Computed values

Task: estimate the r2SCAN meta-GGA result for Au1 O2 Y1 (P6$_{3}$/mmc).
Answer: average Bader charge of Y 2.25 e, average Bader charge of Au 0.35 e and average Bader charge of O -1.30 e

Task: estimate the r2SCAN meta-GGA result for PdZr2S4 (Fd-3m).
Answer: optical reflectivity R at 450 nm 36 %, optical reflectivity R at 550 nm 39 %, optical reflectivity R at 633 nm 46 % and optical reflectivity R at 650 nm 46 %

Task: estimate the r2SCAN+rVV10 shifted to the HSE06 gap result for Nb2O5 (P21/m).
Answer: index of refraction along b at a wavelength of 589 nm 2.19, n(589 nm) at 33° from c 2.21 and n (λ = 589 nm, E at 33° to a) 2.40
Experimentally, Nb2O5 (B, C2/c) has a refractive index of 2.64 (at 632.8 nm).

Q: What does r2SCAN+U give for Fe3 Mn1 Ni2 O24 P6 (R3)?
A: The n(P 3p) per atom summed over filled states is 1.0, the normalized first moment of the occupied P 3p projected density of states about E$_{F}$ is -5.27 eV, the n(O 2p) per atom summed over filled states is 5.1 and the normalized first moment of the occupied O 2p projected density of states about E$_{F}$ is -3.10 eV.

Task: estimate the r2SCAN+rVV10 result for C$_{24}$H$_{16}$N$_{2}$ (Cm).
Answer: average Bader volume of C 10.2 Å^3, average Bader volume of H 6.5 Å^3 and average Bader volume of N 15.8 Å^3

Task: estimate the r2SCAN meta-GGA result for Zr5Zn3 (I4/mcm).
Answer: net magnetic moment μ 0.4 μ_B/atom

Task: estimate the r2SCAN meta-GGA result for Cr1 V1 Zn4 (F$\bar{4}$3m).
Answer: ε$_{2}$^inter(3 eV) 28 and ε$_{2}$^inter(5 eV) 7.2

Task: estimate the r2SCAN meta-GGA result for Y3Ru2Pd (P4/mmm).
Answer: elastic stiffness constant C$_{11}$ 202 GPa, elastic stiffness constant C$_{12}$ 64.9 GPa, elastic stiffness constant C$_{13}$ 69.7 GPa, elastic stiffness constant C$_{33}$ 187 GPa, elastic stiffness constant C$_{44}$ 37.0 GPa and elastic stiffness constant C$_{66}$ 39.5 GPa

Task: estimate the r2SCAN meta-GGA result for Cu2 Ga7 La3 (R$\bar{3}$m) (remark: metallic, and in good metals electrons carry most of the heat).
Answer: Pugh's ductility index (B/G) 1.65, speed of longitudinal sound waves 4.48 km/s, transverse speed of sound 2.59 km/s, average sound speed v$_{avg}$ 2.88 km/s, Θ$_{D}$ 319 K and minimum phonon thermal conductivity 0.74 W/(m K)

Q: What does r2SCAN meta-GGA give for B1 La1 Pd4 (P6/mmm)?
A: The ratio of absorption cross-section to particle volume for a small sphere suspended in water at wavelengths of 400 to 700 nm is 15 μm²/μm³ and the ratio of absorption cross-section to particle volume for a small sphere suspended in water at wavelengths of 700 to 1350 nm is 5.2 μm²/μm³.

Task: estimate the r2SCAN meta-GGA result for Mg4ZnO5 (C2/m).
Answer: m$_{e}$*[010] 0.36 m_0, m$_{e}$* at 7° from the ab-plane normal 0.36 m_0 and effective mass m$_{n}$* for electrons 7° away from the a axis 0.36 m_0

Task: estimate the r2SCAN meta-GGA result for Al9 Mg2 Sr3 (Immm).
Answer: n(Al 3p) per atom summed over filled states 2.6 and normalized first moment of the occupied Al 3p projected density of states about E$_{F}$ -2.66 eV

Task: estimate the r2SCAN meta-GGA result for strontium hexaluminate (SrAl$_{12}$O$_{19}$) (P6$_{3}$/mmc).
Answer: hole effective mass in the ab plane 1.2 m_0

Task: estimate the r2SCAN meta-GGA result for In1 Sn2 (C2/m).
Answer: n(Sn 5p) per atom summed over filled states 2.3 and normalized first moment of the occupied Sn 5p projected density of states about E$_{F}$ -3.28 eV

Q: What does HSE06 hybrid DFT give for Mo2 O7 Sm2 (I4$_{1}$/a) (remark: 4f levels left out)?
A: The theoretical band gap E$_{g}$ is 0.9 eV.

Q: What does HSE06 hybrid DFT give for Br4 Fr2 Np1 O2 (P2$_{1}$/c)?
A: The largest sphere-integrated Np moment magnitude is 0.83 Bohr magnetons.